Calculated properties

compound  symmetry  system  functional  remark  E_surf [J/m²]
La₂Ni₂Ga  P4/mbm  (100) slab, 10.8 Å thick film  PBEsol  -  1.25
ZnPo  F-43m  (110) slab, 6.7 Å thick film  PBEsol  -  0.28
IrCo₂Al₄  R-3m  (0001) slab, 12.9 Å thick film  PBEsol  -  1.93
InGaTe2  I4/mcm  (101) surface, 13.0 Å film  SevenNet-0 (machine-learned potential)  -  0.24
C49 ZrSi₂  -  (100) slab, 7.3 Å thick film  r2SCAN  -  2.01
Ba₂NiN₂  I4/mmm  (001) slab, 18.9 Å thick film  r2SCAN  -  0.56
LaZnSi  I-4m2  (100) slab, 4.2 Å thick film  HISS+SOC  doubtful: it includes the strain energy of another functional's geometry  1.19
SrGaAlSe₄  P4/nbm  (101) slab, 12.0 Å thick film  BEEF-vdW  doubtful: it includes the strain energy of another functional's geometry  0.57